formula  system  functional  remark  result
gas-phase reaction [SrH2]2 → 2 SrH2  -  a collision-limit estimate on CCSD(T)//PBE0-D3(BJ)  not checked against measurements  log₁₀ of the upper-bound high-pressure-limit rate coefficient in s⁻¹ at 200 °C -9.9; log₁₀ of the upper-bound high-pressure-limit rate coefficient in s⁻¹ at 300 °C -5.1; log₁₀ of the upper-bound high-pressure-limit rate coefficient in s⁻¹ at 400 °C -1.8
the gas-phase reaction MgCp2(NH3) → MgCp2 + NH3  -  a collision-limit estimate on ωB97M(2)//PBE0-D3(BJ)  not checked against measurements  log₁₀ of the upper-bound high-pressure-limit rate coefficient in s⁻¹ at 200 °C 12.1; log₁₀ of the upper-bound high-pressure-limit rate coefficient in s⁻¹ at 300 °C 12.8
gas-phase reaction GeCl3(NEt2) → GeCl2(NEt2) + Cl  -  a collision-limit estimate on ωB97M-V//PBE0-D3(BJ)  not checked against measurements  log₁₀ of the upper-bound high-pressure-limit rate coefficient in s⁻¹ at 200 °C -23.3; log₁₀ of the upper-bound high-pressure-limit rate coefficient in s⁻¹ at 300 °C -16.2; log₁₀ of the upper-bound high-pressure-limit rate coefficient in s⁻¹ at 400 °C -11.2
gas-phase reaction Hf(OMe)3(OtBu) → Hf(OMe)3 + OtBu  -  a collision-limit estimate on CCSD(T)//PBE0-D3(BJ)  not checked against measurements  log₁₀ of the upper-bound high-pressure-limit rate coefficient in s⁻¹ at 200 °C -35.0; log₁₀ of the upper-bound high-pressure-limit rate coefficient in s⁻¹ at 300 °C -25.1; log₁₀ of the upper-bound high-pressure-limit rate coefficient in s⁻¹ at 400 °C -18.1
gas-phase reaction AlFCl2 → AlFCl + Cl  -  a collision-limit estimate on ωB97M(2)//PBE0-D3(BJ)  not checked against measurements  log₁₀ of the upper-bound high-pressure-limit rate coefficient in s⁻¹ at 200 °C -35.8; log₁₀ of the upper-bound high-pressure-limit rate coefficient in s⁻¹ at 300 °C -26.6; log₁₀ of the upper-bound high-pressure-limit rate coefficient in s⁻¹ at 400 °C -20.1
gas-phase reaction Mo(thd)3 → Mo(thd)2 + thd  thd: 2,2,6,6-tetramethyl-3,5-heptanedionato  a collision-limit estimate on ωB97M-V//PBE0-D3(BJ)  not checked against measurements  log₁₀ of the upper-bound high-pressure-limit rate coefficient in s⁻¹ at 200 °C -25.5; log₁₀ of the upper-bound high-pressure-limit rate coefficient in s⁻¹ at 300 °C -17.2; log₁₀ of the upper-bound high-pressure-limit rate coefficient in s⁻¹ at 400 °C -11.4
the gas-phase reaction SiMe3(GeH3) → SiMe3 + GeH3  -  a collision-limit estimate on ωB97M-V//PBE0-D3(BJ)  not checked against measurements  log₁₀ of the upper-bound high-pressure-limit rate coefficient in s⁻¹ at 200 °C -16.5; log₁₀ of the upper-bound high-pressure-limit rate coefficient in s⁻¹ at 300 °C -10.5; log₁₀ of the upper-bound high-pressure-limit rate coefficient in s⁻¹ at 400 °C -6.2
gas-phase reaction [WOF4]2 → 2 WOF4  -  a collision-limit estimate on ωB97M(2)//PBE0-D3(BJ)  not checked against measurements  log₁₀ of the upper-bound high-pressure-limit rate coefficient in s⁻¹ at 200 °C 10.6; log₁₀ of the upper-bound high-pressure-limit rate coefficient in s⁻¹ at 300 °C 12.0; log₁₀ of the upper-bound high-pressure-limit rate coefficient in s⁻¹ at 400 °C 12.9
gas-phase reaction Ru(PhEt)(cod) → Ru(PhEt) + cod  PhEt: ethylbenzene, cod: 1,5-cyclooctadiene  a collision-limit estimate on r²SCAN-D4//PBE0-D3(BJ)  not checked against measurements  log₁₀ of the upper-bound high-pressure-limit rate coefficient in s⁻¹ at 200 °C -20.0; log₁₀ of the upper-bound high-pressure-limit rate coefficient in s⁻¹ at 300 °C -12.8; log₁₀ of the upper-bound high-pressure-limit rate coefficient in s⁻¹ at 400 °C -7.7
gas-phase reaction SnH3Cl → SnH2Cl + H  -  a collision-limit estimate on r²SCAN-D4//PBE0-D3(BJ)  not checked against measurements  log₁₀ of the upper-bound high-pressure-limit rate coefficient in s⁻¹ at 200 °C -15.8; log₁₀ of the upper-bound high-pressure-limit rate coefficient in s⁻¹ at 300 °C -10.0; log₁₀ of the upper-bound high-pressure-limit rate coefficient in s⁻¹ at 400 °C -6.0
gas-phase reaction MoCl5(AsH3) → MoCl5 + AsH3  -  a collision-limit estimate on ωB97M(2)//PBE0-D3(BJ)  not checked against measurements  log₁₀ of the upper-bound high-pressure-limit rate coefficient in s⁻¹ at 200 °C 10.8; log₁₀ of the upper-bound high-pressure-limit rate coefficient in s⁻¹ at 300 °C 11.8; log₁₀ of the upper-bound high-pressure-limit rate coefficient in s⁻¹ at 400 °C 12.5
gas-phase reaction SiI4 → SiI3 + I  -  a collision-limit estimate on r²SCAN-D4//PBE0-D3(BJ)  not checked against measurements  log₁₀ of the upper-bound high-pressure-limit rate coefficient in s⁻¹ at 200 °C -10.0; log₁₀ of the upper-bound high-pressure-limit rate coefficient in s⁻¹ at 300 °C -5.1; log₁₀ of the upper-bound high-pressure-limit rate coefficient in s⁻¹ at 400 °C -1.7
gas-phase reaction Mo(PF3)6 → Mo(PF3)5 + PF3  -  a collision-limit estimate on r²SCAN-D4//PBE0-D3(BJ)  not checked against measurements  log₁₀ of the upper-bound high-pressure-limit rate coefficient in s⁻¹ at 200 °C 0.5; log₁₀ of the upper-bound high-pressure-limit rate coefficient in s⁻¹ at 300 °C 4.0; log₁₀ of the upper-bound high-pressure-limit rate coefficient in s⁻¹ at 400 °C 6.5
gas-phase reaction AlBr3(AsH3) → AlBr3 + AsH3  -  a collision-limit estimate on CCSD(T)//PBE0-D3(BJ)  not checked against measurements  log₁₀ of the upper-bound high-pressure-limit rate coefficient in s⁻¹ at 200 °C 10.9; log₁₀ of the upper-bound high-pressure-limit rate coefficient in s⁻¹ at 300 °C 12.0; log₁₀ of the upper-bound high-pressure-limit rate coefficient in s⁻¹ at 400 °C 12.8
gas-phase reaction WOCl4(thf) → WOCl4 + THF  thf: tetrahydrofuran  a collision-limit estimate on r²SCAN-D4//PBE0-D3(BJ)  not checked against measurements  log₁₀ of the upper-bound high-pressure-limit rate coefficient in s⁻¹ at 200 °C 10.4; log₁₀ of the upper-bound high-pressure-limit rate coefficient in s⁻¹ at 300 °C 11.9; log₁₀ of the upper-bound high-pressure-limit rate coefficient in s⁻¹ at 400 °C 12.8
the gas-phase reaction Al(NCO)3 → Al(NCO)2 + NCO  -  a collision-limit estimate on ωB97M-V//PBE0-D3(BJ)  not checked against measurements  log₁₀ of the upper-bound high-pressure-limit rate coefficient in s⁻¹ at 200 °C -38.7; log₁₀ of the upper-bound high-pressure-limit rate coefficient in s⁻¹ at 300 °C -28.6; log₁₀ of the upper-bound high-pressure-limit rate coefficient in s⁻¹ at 400 °C -21.5